Computed values

Calculations on one adsorbed Al atom on an Pd(111) substrate with PBEsol (remark: the same calculation in r2SCAN+rVV10 missed its lab check on metal adatoms) yield an adsorption energy from the free atom (negative if bound) of -5.108 eV. Calculations on a single Ir adatom on Cu(110) with PBEsol (remark: the same calculation in r2SCAN+rVV10 missed its lab check on metal adatoms; the adatom is metastable, as it's lower once it enters or rearranges the surface) yield an adsorption energy from the free atom (negative if bound) of -6.329 eV. With r2SCAN+rVV10, we obtain for an individual silicon atom on otherwise adsorbate-free W2N(001) with a tetragonal β-Mo2N-type lattice (remark: not checked against measurements; the slab's magnetism may be an artefact; the surface is metastable, as it has a lower form) an adsorption energy from the free atom (negative if bound) of -6.215 eV. Calculations on one adsorbed Ir atom on an Al(111) substrate with r2SCAN+rVV10 (remark: this method missed its lab check on metal adatoms; the adatom is metastable, as it's lower once it enters or rearranges the surface) yield an adsorption energy from the free atom (negative if bound) of -6.720 eV. Calculations on a single Mo adatom on W(110) under 3% of biaxial compression with RPBE (remark: the same calculation in r2SCAN+rVV10 missed its lab check on metal adatoms) yield an adsorption energy from the free atom (negative if bound) of -4.956 eV. Calculations on an isolated Cu atom adsorbed on Ru(0001) covered by two pseudomorphic Re overlayers with PBEsol (remark: the same calculation in r2SCAN+rVV10 missed its lab check on metal adatoms; the added element's arrangement is assumed) yield an adsorption energy from the free atom (negative if bound) of -3.699 eV. With r2SCAN+rVV10, we obtain for a single W adatom on bare TiN(100) (remark: this method missed its lab check on metal adatoms; the program warned about an electronic state) an adsorption energy from the free atom (negative if bound) of -3.272 eV. With rev-vdW-DF2, we obtain for a single Ta adatom on bare θ-TaN(0001), ending in Ta (remark: the same calculation in r2SCAN+rVV10 missed its lab check on metal adatoms) an adsorption energy from the free atom (negative if bound) of -6.812 eV.